Ca4CuIn12 [Im-3m] by r2SCAN meta-GGA → reflectance (450 nm) 75 %, reflectance (550 nm) 80 %, reflectance (633 nm) 80 %, reflectance (650 nm) 80 %